Simulation summary

| Formula | Symmetry | Case | Method | Remark | Electron affinity χ [eV] |
|---|---|---|---|---|---|
| Al$_{4}$As$_{3}$P (11-20) surface | P3m1 | 4.0 Å film | DFT-HSE06 | - | 3.47 |
| GeO$_{8}$Ti$_{2}$Zr (010) surface | Cmm2 | 9.9 Å film | HISS | - | 5.32 |
| barium magnesium aluminum arsenide Ba$_{2}$MgAl$_{2}$As$_{4}$ | C2/m | (010) surface plane, 4.0 Å film | DFT-r2SCAN | - | 2.08 |
| Cs$_{2}$GeI$_{4}$ (100) surface | I4/mmm | 11.6 Å film | DFT-PBEsol | - | 3.62 |
| WSSe | Pmma | sheet, 2 layers | TASK | - | 3.60 |
| potassium nickel oxide K$_{2}$NiO$_{2}$ | I4/mmm | (110) surface plane, 11.1 Å film | DFT-HSE06 | - | 1.34 |
| Ga$_{4}$In$_{2}$S$_{3}$Te$_{3}$ | - | two-dimensional (2D) nanosheet | DFT (LDA) | doubtful | 4.53 |
| Ba$_{2}$YTaO$_{6}$ (barium yttrium tantalate) | I4/m | (100) surface plane, 11.8 Å film | DFT-r2SCAN | - | 1.91 |
| CaI$_{2}$ (calcium diiodide) | - | Br dopant on an I site ($\mathrm{Br_{I}}$) in a sheet, 1 in 24 | r2SCAN+rVV10 | - | 2.67 |
| CGe$_{3}$Si$_{2}$ (11-20) surface | P3m1 | 3.7 Å film | GAM | - | 4.06 |
| KAsF$_{6}$ (potassium hexafluoroarsenate(V)) | R-3m | (11-20) surface plane, 11.2 Å film | WC | - | 4.97 |
| Pb$_{3}$SeSn$_{2}$Te$_{4}$ (100) surface | Imm2 | 8.9 Å film | r2SCAN+rVV10 | - | 3.83 |
| Cd$_{2}$SeTe$_{2}$Zn (010) surface | Cm | 6.6 Å film | DFT-HSE06 | - | 3.49 |
| Li2SrGeS4 | I-42m | (100) surface, 13.0 Å film | DFT-PBEsol | - | 4.16 |
| CdHgSSe (100) surface | Pmn2$_{1}$ | 10.6 Å film | BEEF-vdW | - | 4.87 |
| Pt$_{3}$Se$_{4}$Te$_{2}$ | - | vanadium dopant on a Pt site (next to 3 Se and 3 Te) in a sheet, 1 in 9 | DFT-PBEsol | doubtful | 4.63 |